First-principles data

[r2SCAN meta-GGA] (100) zinc-blende ZnS surface, top layer a half-occupied layer of Zn, then S: surface energy σ = 0.79 J/m2
[r2SCAN meta-GGA] (201̄) Mg₃PdGa₃ surface (C2/m), top layer Mg, then Mg and Mg: surface energy σ = 0.87 J/m2
[r2SCAN meta-GGA] LaBiO4 (C2/c), (010) surface, ending in 2 O over La: surface energy σ = 0.83 J/m2
[r2SCAN meta-GGA] (0001) Sr₃Ag₂ surface (R3̄), top layer a half-occupied layer of Sr, then 3 Sr: surface energy σ = 0.49 J/m2
[r2SCAN meta-GGA] antiferroelectric NaCN (Pmmn), (010) surface, ending in NaCN over NaCN: surface energy σ = 0.15 J/m2
[r2SCAN meta-GGA] (100) Al₂Ge₂O₇ surface (P2₁/c), top layer O, then Al: surface energy σ = 0.68 J/m2
[r2SCAN meta-GGA] (100) Hf₂NbIn surface (P4/mmm), top layer a half-occupied layer of Hf, then NbIn: surface energy σ = 2.10 J/m2
[r2SCAN meta-GGA] (101̄2) BaY₂S₃ surface (P3̄m1), top layer S, then Y: surface energy σ = 0.56 J/m2
[r2SCAN meta-GGA] (100) La₂InGe₂ surface (P4/mbm), top layer a half-occupied layer of In, then Ge: surface energy σ = 0.84 J/m2
[r2SCAN meta-GGA] half-Heusler MgPdSb (F-43m), (100) surface, ending in half a plane of Pd over MgSb: surface energy σ = 1.03 J/m2
[r2SCAN meta-GGA] (210) cubic BaSnO₃ surface (Pm3̄m), top layer a half-occupied layer of BaO, then SnO₂: surface energy σ = 1.42 J/m2
[r2SCAN meta-GGA] MgSn2F6 (P21/c), (010) surface, ending in F over F and SnF: surface energy σ = 0.31 J/m2
[r2SCAN meta-GGA] SrMgGe (Pnma), (100) surface, ending in Sr over Mg: surface energy σ = 0.80 J/m2
[r2SCAN meta-GGA] K2GeF6 (P-3m1), (01-11) surface, ending in 2 F over F: surface energy σ = 0.24 J/m2
[r2SCAN+rVV10] (101̄0) wurtzite AlSb surface, top layer AlSb, then AlSb: surface energy σ = 0.67 J/m2
[r2SCAN meta-GGA] (100) Y₃ScAg₄ surface (P4/mmm), top layer a half-occupied layer of Ag, then Y₃Sc: surface energy σ = 1.32 J/m2